Simulation summary

At the r²SCAN level, Cs3NbSeTe3 in R3m, no. 160 shows a theoretical density of 4.157 g/cm3, a mean distance to the closest neighbouring atom of 2.902 angstrom, a unit cell dimension a of 13.14 angstrom, a c-axis length of 7.641 angstrom and a mean bond length between the Cs site and its 5 nearest neighbours of 3.815 angstrom.
According to HSE06, MoAs in P4/nmm (remark: without LO-TO splitting) has a highest-frequency Γ mode without LO–TO splitting of 286 1/cm.